{"compound": "monoclinic zirconia", "system": "interstitial sodium (Naᵢ) diffusion, q=+1", "method": "HSE", "remark": "this method missed its lab check", "migration energy within the (1̄ 0 2) plane [eV]": 2.40}